1. orthorhombic Ba4Si3Zn in Amm2: DFT (r2SCAN) magnetic moment 0.00 μB/atom
2. hafnium nickel tin half-Heusler: DFT (r2SCAN) magnetic moment 0.00 μB/atom